| Formula | Space group | Case | Method | Remark | Highest Γ-point phonon frequency [cm^-1] |
|---|---|---|---|---|---|
| Mg$_2$OsH$_6$ | #225 | +1% (111) biaxial strain | SevenNet-0 (machine-learned potential) | without LO-TO splitting | 2443 |
| ZrPtSe$_4$ | #13 | +1% biaxial strain parallel to (100), zero out-of-plane strain | PBE+D3(BJ) | without LO-TO splitting | 254 |
| Zr3N | R-3c | -1.5% biaxial strain in the (0001) plane | PET-OMAD-S (machine-learned potential) | without LO-TO splitting | 534 |
| MoSSe | - | sheet | r2SCAN | without LO-TO splitting | 441 |